Calculated properties

| Formula | Symmetry | Case | Functional | Result | measured |
|---|---|---|---|---|---|
| silver bifluoride | R-3m | neutral F interstitial (F_{i}), supercell of 52 atoms | PBE0 | net spin magnetic moment per cell 1 Bohr magnetons; maximum atom-resolved spin moment 0.112 Bohr magnetons | - |
| monoclinic ZrO2 | P21/c | (010) surface, 7.9 Å film | DFT (r2SCAN) | specific surface energy 2.57 J m-2 | ZrO2 (monoclinic, P21/c): mean surface energy = 1.9 J/m² (surface enthalpy, derived from calorimetric data) |